First-principles data

(310) BeCN2 surface (space group I-42d), terminated by Be over N, from the bulk band edges; HSE06; EA 2.04 eV
Sc3SbO7 (space group C2221), (110) surface, ending in half a plane of O over 2 O, O, Sc2Sb2, O, 2 O, 2 O and O, from the bulk band edges; HSE06; EA 2.56 eV
(010) Cs3HgBr5 surface (space group Pnma), terminated by Cs over Br, from the bulk band edges; r2SCAN+rVV10; EA 2.10 eV
(100) Ge2SiO6 surface (space group C2/c), terminated by half a plane of Ge2O2 over 2 O, from the bulk band edges; HSE06; EA 2.96 eV